Simulation summary

1. tetragonal PbCaBa$_2$Ge$_4$O$_{12}$ (space group I4/mmm, no. 139): r²SCAN (remark: doubtful: it includes the strain energy of another functional's geometry) formation energy from the elements -2.15 eV atom⁻¹
2. In2Al2BAs5 (space group Cm): PBEsol+D3(BJ) (remark: doubtful: it includes the strain energy of another functional's geometry) formation energy from the elements -0.09 eV atom⁻¹